HISS gives the (101) surface of Ti4CuBi2 (I4/mcm) (8.7 Å film) a calculated band gap of 0.00 eV.

r2SCAN predicts that Pd4Au3Al (I4/mmm) has a density of states within about 0.4 eV of the Fermi level of 0.284 states/eV per atom.

PBEsol gives Ru at the Ir position (RuIr) in ullmannite-type IrSbSe (P213) (1 in every 8 substituted) a calculated widest gap near the Fermi level of 0.968 eV and a calculated gap between filled and empty levels of 0.000 eV.

PBEsol gives Sb at the Al position (SbAl) in Pt2CuAl (P4/mmm) (1 in every 8 substituted) a density of states within about 0.4 eV of the Fermi level of 0.231 states/eV per atom.